First-principles data

O2(ads) → 2 O(ads) on the Ru(10-15) surface with a preadsorbed Me-amd coverage of 2.4 nm⁻² (1.69 nm² cell, Me-amd: N,N'-dimethylacetamidinate) was studied in r2SCAN+rVV10//rev-vdW-DF2 (remark: the same calculation in rev-vdW-DF2 missed its lab check on clean surfaces' barriers; the clean surface's cell may differ in width), where its transition-state destabilisation relative to the clean surface, both energies referenced to the gas (positive = less stable) equals 0.30 eV.
Within r2SCAN+rVV10//rev-vdW-DF2, CH3CH2OH* dissociation to CH3CHOH* and H* on the Mo(110) surface with 2.3 preadsorbed EtCp ligands per nm² (cell cross-section 1.75 nm^2) (remark: the same calculation in rev-vdW-DF2 missed its lab check on clean surfaces' barriers; it binds differently on the clean surface; the clean surface's cell may differ in width) is found to have a transition-state destabilisation relative to the clean surface, both energies referenced to the gas (positive = less stable) of 0.63 eV.